| crystal | system | theory | remark | result |
|---|---|---|---|---|
| hydrogen-passivated (2×1) reconstruction of the germanium (001) surface, outside the reaction site | reaction SiHCl3(g) → SiHCl2* + Cl* (dissociative adsorption; SiHCl2 goes to the Ge atom and Cl to the Si atom) at the two atoms of one dimer (bare Ge and bare Si), surface supercell of 2.56 nm² | RPBE//r2SCAN+rVV10 | not checked against measurements | adsorption energy before reaction (negative if bound) 0.38 eV; reaction energy (from the separated reactants to the product) -1.12 eV |
| chlorine-passivated germanium (110) surface | reaction SiH4(g) + Cl* → H* + SiH3Cl(g) (exchange with a surface group; the two bonds swap partners) at a surface Ge atom, surface supercell of 1.36 nm² | ωB97M-V//r2SCAN+rVV10 | not checked against measurements; includes the strain of a crowded layer | adsorption energy before reaction (negative if bound) -0.20 eV; reaction energy (from the separated reactants to the separated products) -0.63 eV; reaction energy (from the separated reactants to the adsorbed products, before desorption) -0.92 eV; desorption energy of the gaseous product 0.29 eV |
| α-quartz SiO2(0001) surface with 9.7 geminal OH groups per nm² | etch step (*O)Si(OH)3 + HF(g) → *OH + SiF(OH)3(g) (HF breaking the last Si-O back bond; once the site has reacted with 1 H2O), in-plane cell area of 1.44 nm² | HSE06-D3(BJ)//r2SCAN+rVV10 | not checked against measurements | adsorption energy before reaction (negative if bound) -0.29 eV; reaction energy (from the separated reactants to the separated products) 0.43 eV; reaction energy (from the separated reactants to the adsorbed products, before desorption) -0.76 eV; desorption energy of the gaseous product 1.18 eV |
| Cl-covered Si(111) | reaction SiH4(g) + Cl* → H* + SiH3Cl(g) (exchange with a surface group; the two bonds swap partners) at a surface Si atom, 1.15 nm² cell | HSE06-D3(BJ)//r2SCAN+rVV10 with a CCSD(T) cluster correction | not checked against measurements | adsorption energy before reaction (negative if bound) -0.16 eV; reaction energy (from the separated reactants to the separated products) -0.03 eV; reaction energy (from the separated reactants to the adsorbed products, before desorption) -0.31 eV; desorption energy of the gaseous product 0.28 eV |
| chlorinated m-HfO2(-111) with Cl coverages of 2.3 nm⁻² terminal and 6.9 nm⁻² bridging | etch step *HfCl3 + HF(g) → *HfCl3-F + H (on 1 O) (HF splitting its H-F bond), cell area 1.31 nm² | HSE06-D3(BJ)//r2SCAN+rVV10 | not checked against measurements; includes the strain of a crowded layer | adsorption energy before reaction (negative if bound) -0.33 eV; reaction energy (from the separated reactants to the product) 0.44 eV; energy of the same dissociation (from the separated reactants to its lowest product found, which may be bonded otherwise than in the equation) -0.28 eV |
| clean Si(001)-(2×1) with one C atom in the nearest equivalent top-layer site not bonded to the reaction site | reaction SiH4(g) → SiH3* + H* (dissociative adsorption) at the two atoms of one dimer (bare Si and bare Si), surface supercell of 2.36 nm² | RPBE//r2SCAN+rVV10 | not checked against measurements | adsorption energy before reaction (negative if bound) 0.00 eV; reaction energy (from the separated reactants to the product) -1.73 eV |
| hydroxylated α-Al2O3(0001), with 15.3 bridging OH per nm² | reaction O-AlCl2* + H2O → O-AlCl(OH)* + HCl (co-reactant's ligand exchange; following O-H* + AlCl3 → O-AlCl2* + HCl; the grafted Al is bonded to one O and two OH of the surface), 1.37 nm² cell | rev-vdW-DF2//r2SCAN+rVV10 | not checked against measurements | adsorption energy before reaction (negative if bound) -0.67 eV; reaction energy (from the separated reactants to the separated products) 0.21 eV |
| β-Si3N4(0001) with 6.0 NH2 and 6.0 NH per nm² | etch step (*N)2(*NH)SiBr + HF(g) → (*N)2SiBrF···*NH2 (HF adding across the Si-N back bond (to *NH)), 1.50 nm² cell | HSE06-D3(BJ)//r2SCAN+rVV10 with a ωB97M-V cluster correction | not checked against measurements | adsorption energy before reaction (negative if bound) -0.63 eV |
| otherwise hydrogen-covered Ge0.875Sn0.125(001)-(2×1) surface, epitaxially strained to the Ge lattice parameter (−1.9%) | reaction Ge2H6(g) → GeH3* + GeH3* (dissociative adsorption) at the two atoms of one dimer (bare Ge and bare Ge), surface supercell of 2.56 nm² | rev-vdW-DF2//r2SCAN+rVV10 | not checked against measurements; one random arrangement of the alloy | adsorption energy before reaction (negative if bound) -0.47 eV; reaction energy (from the separated reactants to the product) -1.62 eV |
| AlN (000-1) surface, 2×2, Al adatoms, otherwise adsorbate-free | reaction NH3(g) → NH2* + H* (dissociative adsorption; NH2 goes to the Al adatom and H to the N rest atom) at an adatom and the nearest rest atom (bare Al and bare N), surface supercell of 1.00 nm² | RPBE//r2SCAN+rVV10 | not checked against measurements | adsorption energy before reaction (negative if bound) -1.43 eV; reaction energy (from the separated reactants to the product) -2.73 eV |
| bare m-ZrO2(-111) surface | etch step CH3F(g) → CH3 (on 1 O) + F (on 1 Zr) (CH3F breaking its C-F bond), cell area 1.33 nm² | RPBE//r2SCAN+rVV10 | not checked against measurements | adsorption energy before reaction (negative if bound) -0.11 eV; reaction energy (from the separated reactants to the product) -1.18 eV |
| hydroxylated β-Ga2O3(010) with 5.8 terminal and 5.8 bridging OH/nm² | reaction (O)2GaMe* + H2O → (O)2Ga(OH)* + CH4 (co-reactant's ligand exchange; following O-H* + GaMe3 → O-GaMe2* + CH4 and then O-H* + O-GaMe2* → (O)2GaMe* + CH4; the grafted Ga is bonded to two O and two OH of the surface), surface supercell of 1.37 nm² | rev-vdW-DF2//r2SCAN+rVV10 | not checked against measurements | adsorption energy before reaction (negative if bound) -1.00 eV; reaction energy (from the separated reactants to the separated products) -0.40 eV; reaction energy (from the separated reactants to the separated products, at the best site found) -0.74 eV; reaction energy (from the separated reactants to the adsorbed products, before desorption) -0.60 eV; desorption energy of the gaseous product 0.20 eV |
| a-Ta2O5 surface, OH coverage 4.7 nm⁻² | reaction O-H* + TiCl4 → O-TiCl3* + HCl (first ligand exchange), surface supercell of 1.27 nm² | rev-vdW-DF2//r2SCAN+rVV10 | not checked against measurements; one patch of a glass that a learned potential made | adsorption energy before reaction (negative if bound) -0.99 eV; reaction energy (from the separated reactants to the separated products) -0.56 eV; reaction energy (from the separated reactants to the separated products, at the best site found) -0.76 eV; reaction energy (from the separated reactants to the adsorbed products, before desorption) -1.00 eV; desorption energy of the gaseous product 0.43 eV |